First-principles data

DFT-r2SCAN run on tetragonal ordered AlSb₀.₅As₀.₅ in P-4m2 finished: elastic Debye temperature = 343.3 K
PET-OMat-S (machine-learned potential) run on cubic ordered Si₀.₅Sn₀.₁₂₅Ge₀.₃₇₅ in P-43m finished: highest zone-centre vibration of the computed cell = 381.2 cm⁻¹, energy of mixing from SiSn and SiGe in the F-43m structure = 26.26 meV/atom
rSCAN run on SrBiS₂F, isolated sheet finished: ionization energy = 5.34 eV
DFT (LDA) run on Hf₃S₅Se, substitutional As on the S site (site 1 of 2) in a sheet, doped with 20% arsenic (remark: doubtful) finished: net spin moment of the cell = 0.356 μB, largest spin moment on one atom = 0.157 μB